Computed values

Calculations on gaseous AlFCl (name: chlorofluoroaluminium) with r2SCAN-D4//ωB97X-D3(BJ) (remark: not checked against measurements) yield an ionisation energy (vertical) of 9.25 eV, an E(neutral) − E(anion) with both at the neutral equilibrium geometry of 1.55 eV, an AEA of 1.96 eV and an E(neutral) − E(anion) at the anion's equilibrium geometry of 2.40 eV. Calculations on gaseous NbO (name: niobium monoxide) with CCSD(T)//ωB97X-D3(BJ) (remark: not checked against measurements) yield an ionisation energy (vertical) of 7.18 eV, an E(neutral) − E(anion) with both at the neutral equilibrium geometry of 1.22 eV, an AEA of 1.26 eV and an E(neutral) − E(anion) at the anion's equilibrium geometry of 1.26 eV. With CCSD(T)//ωB97X-D3(BJ), we obtain for gaseous TiH3Cl (name: chlorotrihydridotitanium) (remark: not checked against measurements) an ionisation energy (vertical) of 11.38 eV, an ionization energy (adiabatic, cation rearranged) of 7.87 eV, an E(neutral) − E(anion) with both at the neutral equilibrium geometry of 1.54 eV, an AEA of 1.94 eV and an E(neutral) − E(anion) at the anion's equilibrium geometry of 2.21 eV. With B2GP-PLYP-D3(BJ)//ωB97X-D3(BJ), we obtain for gaseous AlH(vinyl) (name: hydrido(vinyl)aluminium) (remark: not checked against measurements) an ionisation energy (vertical) of 7.42 eV, an adiabatic ionization energy (AIE) of 6.59 eV, an E(neutral) − E(anion) with both at the neutral equilibrium geometry of 0.55 eV, an AEA of 0.96 eV and an E(neutral) − E(anion) at the anion's equilibrium geometry of 1.28 eV. Calculations on gaseous C2H5Br (name: bromoethane) with ωB97M-V//ωB97X-D3(BJ) yield an ionisation energy (vertical) of 10.18 eV and an adiabatic ionization energy (AIE) of 10.11 eV. With CCSD(T)//ωB97X-D3(BJ), we obtain for gaseous ScCl3 (name: scandium trichloride) (remark: not checked against measurements) an ionisation energy (vertical) of 11.76 eV, an adiabatic ionization energy (AIE) of 11.06 eV, an E(neutral) − E(anion) with both at the neutral equilibrium geometry of 1.54 eV, an AEA of 1.75 eV and an E(neutral) − E(anion) at the anion's equilibrium geometry of 2.05 eV. Calculations on gaseous W(CO)2(NH3) (name: amminedicarbonyltungsten) with r2SCAN-D4//ωB97X-D3(BJ) (remark: not checked against measurements) yield an ionisation energy (vertical) of 6.72 eV, an adiabatic ionization energy (AIE) of 6.55 eV, an E(neutral) − E(anion) with both at the neutral equilibrium geometry of 0.90 eV, an AEA of 0.90 eV and an E(neutral) − E(anion) at the anion's equilibrium geometry of 1.20 eV. Calculations on gaseous B(CF3)3 (name: tris(trifluoromethyl)borane) with PBE0-D3(BJ)//ωB97X-D3(BJ) yield an ionisation energy (vertical) of 13.00 eV. Calculations on gaseous TeHEt (name: ethylhydridotellurium) with PBE0-D3(BJ)//ωB97X-D3(BJ) (remark: not checked against measurements) yield an ionisation energy (vertical) of 8.19 eV, an adiabatic ionization energy (AIE) of 8.16 eV, an adiabatic EA (anion relaxes to weakly associated fragments) of 0.03 eV and a vertical detachment energy of the anion (weakly bound fragments) of 2.10 eV. With r2SCAN-D4//ωB97X-D3(BJ), we obtain for gaseous GeH2F2 (name: difluorogermane) (remark: this method's mean absolute error is over its lab check's limit) an ionisation energy (vertical) of 12.31 eV. With r2SCAN-D4//ωB97X-D3(BJ), we obtain for gaseous Ni(CO)2(NCMe) (name: (acetonitrile)dicarbonylnickel) (remark: not checked against measurements; the double hybrid and the other functionals disagree) an ionisation energy (vertical) of 7.42 eV and an adiabatic ionization energy (AIE) of 7.17 eV. With ωB97M-V//ωB97X-D3(BJ), we obtain for gaseous SiH(SiH3)2 (name: hydridobis(silyl)silicon) (remark: not checked against measurements) an ionisation energy (vertical) of 7.88 eV, an E(neutral) − E(anion) with both at the neutral equilibrium geometry of 1.47 eV, an AEA of 2.24 eV and an E(neutral) − E(anion) at the anion's equilibrium geometry of 2.95 eV.